First-principles data

Q: What does ωB97M-V/SMD//B3LYP-D4 give for HF2⁻ attack on a Ge(OH)3-OGe(OH)3 cluster representing GeO2 with Ge–O bond rupture in aqueous medium (1 further explicit water, etchant at 1 mol/L, associative path) (remark: this method missed its lab check; with so few waters the separated reactants lie too high, so the etchant seems too reactive)?
A: The electronic energy of the product complex relative to the separated reactants is -105.1 kJ/mol.

Task: estimate the ωB97M-V/SMD//B3LYP-D4 result for the aqueous cleavage of the Ge-Ge bond of Ge(OH)2-Ge on an edge of a ten-atom cage cut from germanium and capped with H, as on a (100) face (a cluster model of germanium) by HF2⁻ (3 further explicit waters, etchant at 1 mol/L, associative path) (remark: this method missed its lab check).
Answer: electronic energy of the product complex relative to the separated reactants -44.1 kJ/mol

Task: estimate the ωB97M-V/SMD//B3LYP-D4 result for Ge-Ge bond cleavage by HF in the germanium cluster model Ge(GeH3)(OH)2-GeH3 in water (6 further explicit waters, etchant at 1 mol/L, associative path) (remark: this method missed its lab check).
Answer: electronic energy of the product complex relative to the separated reactants -65.5 kJ/mol

Task: estimate the ωB97M-V/SMD//B3LYP-D4 result for H3PO4 attack on a Ge(OH)3-OSiH3 cluster representing oxidized SiGe with Ge–O bond rupture in aqueous medium (2 further explicit waters, etchant at 1 mol/L, associative path) (remark: this method missed its lab check).
Answer: electronic energy of the product complex relative to the separated reactants -45.5 kJ/mol

Q: What does ωB97M-V/SMD//B3LYP-D4 give for the wet-etch step in which aqueous H2O2 breaks the In-O bond of the In2O3 cluster model InCl2(H2O)-OIn(OH)2(H2O) while keeping its own O-O bond (3 further explicit waters, etchant at 1 mol/L, a path on which the metal first binds the new group) (remark: this method missed its lab check; includes the metal's uptake of water; the metal may hold too few waters; forms with a further bridge, which can be much lower, were left out)?
A: The electronic energy of the product complex relative to the separated reactants is -100.4 kJ/mol.